Crystal & Case & Theory & Remark & Result \\
\hline
Si(100)-(2×1) slab with one OH at the same end of every dimer in a row and one H at the opposite end & S atom (in a molecule with no bond to the surface; bonded to H and C; accepting an H bond from O, donating an H bond to O) of intact adsorbed HexSH, adsorbed at an areal density of 0.85/nm² & r2SCAN ΔSCF on r2SCAN+rVV10 geometries & its lab check passed, but had no case like this; the surface is metastable, as it has a lower form & S 2p3/2 core ionization energy (relative to the vacuum level of the surface with no adsorbate, calibrated using one experimental peak) 167.90 eV \\
hydroxylated anatase TiO2(001) surface (4.7 terminal OH/nm²) & S atom (in CH3O3S; bonded to 3 O and C) of the adsorbed product of the step OH* + MeSO3H → O3SMe* + H2O, adsorbed at an areal density of 0.78/nm² & HSE06 ΔSCF on r2SCAN+rVV10 geometries & its lab check passed, but had no case like this; the real surface's full reconstruction is left out; the product may have lower forms & S 2p3/2 core ionization energy (relative to the vacuum level of the surface with no adsorbate, calibrated using one experimental peak) 174.38 eV \\
bare zinc-blende ZnS(110) & S atom (bonded to H and C, and to Zn of the surface) of intact adsorbed EtSH, adsorbed at an areal density of 0.82/nm² & PBEsol ΔSCF on r2SCAN+rVV10 geometries & its lab check passed, but had no case like this & S 2p3/2 core ionization energy (relative to the vacuum level of the surface with no adsorbate, calibrated using one experimental peak) 169.10 eV; S 2p3/2 CLS relative to the substrate component 1.93 eV \\